[ωB97M-V//ωB97X-D3(BJ)] the gas-phase dissociation W(NtBu)2(NMe2)⁻ → W(NtBu)(NMe2) + NtBu⁻ (remark: not checked against measurements; a ground state's spin is unsure): ΔE_diss(0 K) = 6.77 eV
[r2SCAN+rVV10] (0001) surface of titanium carrying 0.8 F per nm² on the terrace, etch step *Ti + *F → TiF(g) (the Ti is an adatom, and takes F from the terrace), 1.19 nm² surface cell (remark: not checked against measurements; r2SCAN+rVV10's magnetism here may be an artefact): ΔE_rxn (to adsorbed products) = 0.32 eV
[DD-PBE0] N on O's site in amorphous In-Ga-Zn oxide (In:Ga:Zn = 5:1:3), at an O site originally bonded to Zn at 1.90 Å, Zn at 2.10 Å, In at 2.11 Å, In at 2.15 Å, Fermi level at the conduction band minimum, against ½N2 and ½O2 (remark: a learned potential made the glass; not checked against measurements, and a related check on crystals missed; a single hole may be bound too weakly; one site in one model): defect formation energy, q = 0 = 4.74 eV
[PBEsol ΔSCF on r2SCAN+rVV10 geometries] hydroxylated monoclinic HfO2(-111), with 2.3 terminal OH and 2.3 bridging OH per nm², Cl atom (bonded to Hf, and to Hf of the surface; accepting an H bond from O; one of 2 alike) of intact adsorbed HfCl4, coverage 0.76 per nm² (remark: its lab check passed, but had no case like this; partly dissociated, with a bond stretched by over 18%; at best metastable, as a reacted form is lower; a bond of the surface opens): Cl 2p3/2 core-electron binding energy (CEBE) from the adsorbate-free substrate's vacuum level on a scale anchored to one measured line = 203.75 eV
[r2SCAN] a C dangling bond (backed by three C, a C on a Si site of the top layer) near the interface of SiO2 on the polar faces of 4H-SiC (model 4), 1.1 Å into the 4H-SiC from interface 1, the Si face, (0001), of 4H-SiC against SiO2 (remark: one site in one model; one charge is only metastable; the same calculation in HSE06 failed its lab check): position of the 0/-1 charge transition level relative to the valence-band maximum of 4H-SiC = 2.87 eV
[r2SCAN + dilute-defect thermodynamics] hafnium monosilicide [Pnma, No. 62], Hf self-interstitial (Hf_{i}), (Hf-Hf)_Hf split interstitial, lowest-energy form found (remark: not checked against measurements): effective defect formation energy E_f,eff from the local Arrhenius slope of concentration at 300 °C, stoichiometric compound = 9.44 eV, E_f^eff (300 °C, 0.2 at.% excess Hf) = 7.18 eV, E_f^eff (300 °C, 0.2 at.% excess Si) = 11.16 eV
[PBE0-D3(BJ)//ωB97X-D3(BJ)] gas-phase dissociative ionization e⁻ + BH2(tBu) → BH2⁺ + tBu + 2 e⁻ (remark: not checked against measurements): thermochemical threshold at 0 K = 12.31 eV
[RPBE//rev-vdW-DF2] *CH3CC → *CH2CC + *H on the Al/Rh-terminated RhAl(110) facet (remark: not checked against measurements): Δ_rE for separately adsorbed species = 0.62 eV
[LC-ωPBE-D3(BJ)/SMD//B3LYP-D4] cleavage of the Ga–N bond by aqueous OH⁻ in the Ga(OH)2(H2O)-NHGa(OH)2(H2O) cluster model of GaN, explicit solvation by 3 extra waters, 1 molar etchant, hydrolytic mechanism (remark: this method missed its lab check; the change with temperature is unreliable; the metal has fewer neighbors than in many solids, so may react far more easily than its film; the metal may hold too few waters; ωB97M-V's barriers on metals are below measured ones; forms with a further bridge, which can be much lower, were left out): lg(k/s⁻¹) per bond from Eyring theory at 80 °C and c(etchant) = 1 mol/L = 2.9
[rev-vdW-DF2] the reaction SiH2I2* → SiH2I* + I* on Si-terminated ZrSi2(021) (axes c < a < b) (remark: not checked against measurements): Δ_rE for separately adsorbed species = -1.80 eV
[DD-PBE0 on HSE06 geometries] 3C-silicon carbide [F-43m, No. 216], C self-interstitial (C_{i}), 3C polytype, charge 0, spin 1, about D2d symmetry, nucleus: Si with 4 C at 1.78 to 1.89 Å, 1.78 Å from the atom with the most spin, mean of 4 alike: Voronoi spin population of the atom = 0.055 electrons
[rev-vdW-DF2//r2SCAN+rVV10] CoCl2 (10-14), reaction Co* + 2 Cl* + 2 pyridine(g) → Co vacancy + CoCl2(py)2(g) (py = pyridine) at a top Co atom (originally bonded to 5 Cl), 1.49 nm² surface cell (remark: not checked against measurements): ΔE_rxn per atom removed (overall reaction) = -0.34 eV
[PBEsol] Ta/N co-substituted anatase TiO2 with 1 Ta on the Ti sublattice and 1 N on the O sublattice per 8 f.u., lowest-energy ordering found, mechanically free, monoclinic Cm, ideal anatase axes chosen so that a ≤ b (remark: not checked against measurements): length of lattice vector a = 3.774 Å, b-axis length = 3.812 Å, c-axis lattice constant = 9.631 Å, formula unit volume V_fu = 34.64 Å3
[CCSD(T)//ωB97X-D3(BJ)] NbOCl2 + Cl⁻ channel of DEA to gaseous NbOCl3 (remark: not checked against measurements; some of this molecule's thresholds have a large triples correction): thermochemical threshold at 0 K = 0.94 eV
[RPBE//rev-vdW-DF2] reaction between adsorbed Al(CH3CH(CH2)CH3)3I and adsorbed ScI2 that produces adsorbed Al(CH3CH(CH2)CH3)2I and adsorbed Sc(CH3CH(CH2)CH3)I2 on Al3Sc(111) terminated by aluminum and scandium (remark: this method puts whole depositions too far uphill; an adsorbate has partly split): Δ_rE for separately adsorbed species = -0.57 eV
[B3LYP-D4/C-PCM] first transition structure for hydrolytic scission of the In-P bond of InCl2(H2O)-PH2, a molecular model of InP, in water, 3 further explicit waters, in pure water, hydrolysis; at this point: H transfer: distance between the central In and the leaving P = 2.532 Å, abs(ν_imag) = 994 cm-1
[r2SCAN+rVV10] bare C54-TiSi2(001), reaction C4H10O3P* → C4H9* + HO3P* at a full inhibitor layer of butylphosphonic acid (bound by BuPO3H2 → PC4H10O3* + H*; 3.8 per nm²), 1.57 nm² cell (remark: this method missed its lab check on layers' densities and losses; the products may lie far above their lowest places; the slab has a lower form): reaction energy ΔE, products in the adsorbed state = 2.32 eV
[PBEsol] wurtzite AlN with In on 16.7% of the cation sites, (0001) film at +2% biaxial strain, one quasi-random Al40In8N48 cell, single domain (remark: the same calculation in r2SCAN+rVV10 missed its lab check): effective d33 of a film clamped by its substrate, along the film normal = 6.18 pm/V
[ωB97M-V/SMD//B3LYP-D4 with 12 explicit outer waters] aqueous [Fe(C2F3O2)(H2O)5]²⁺, octahedral, sextet, ligand bound by 1 carboxyl O; ligand, in any protonation state: trifluoroacetate: total IAO charge on the outer water molecules = 0.70 e
[PBE0-D3(BJ)] gas-phase reaction TiCp(OMe)3 + H2 → TiH(OMe)3 + CpH: modulus of the imaginary harmonic frequency of the transition structure = 998 cm-1, internuclear distance of the partially broken H-H bond in the activated complex = 1.146 Å, breaking Ti-C bond length in the transition state = 3.123 Å, forming C-H bond length in the transition state = 1.320 Å, forming Ti-H bond length in the transition state = 1.802 Å
[rev-vdW-DF2] Ti(NH3)Br4(ad) → Ti(HBr)(NH2)Br3(ad) on TiN(100) (N/Ti-terminated) (remark: this method puts whole depositions too far uphill; a bond is so stretched that an adsorbate may be little more than its pieces): Δ_rE for separately adsorbed species = 1.32 eV
[r2SCAN + transition-state theory] amorphous InGaZnO4 with an O vacancy, average over sites (remark: a learned potential made the glass; not checked against measurements): common logarithm of the vacancy jump frequency in s⁻¹ over the lowest barrier, charge state +2, at 100 °C = 4.8, common logarithm of the vacancy jump frequency in s⁻¹ over the lowest barrier, charge state +2, at 250 °C = 7.2, common logarithm of the vacancy jump frequency in s⁻¹ over the lowest barrier, charge state +2, at 400 °C = 8.6
[optB88-vdW//rev-vdW-DF2] dissociation of adsorbed TiF4 into TiF3* and F* on Al-terminated Al3Ti(110) (remark: the same calculation in rev-vdW-DF2 missed its lab check): forward activation barrier from the adsorbed reactant = 1.03 eV, transition-state level on the energy profile, with the gas-phase reactant as zero = -1.45 eV
[rev-vdW-DF2] NH3(ads) → NH2(ads) + H(ads) on the Ir(211) surface: N-H bond length in the transition state (breaking bond) = 1.37 Å, imaginary frequency of the transition state (magnitude, rigid slab) = 1126 cm-1, Q_ads^TS (Bader, net) = 0.02 e, zero-point energy contribution to the forward activation barrier = -0.18 eV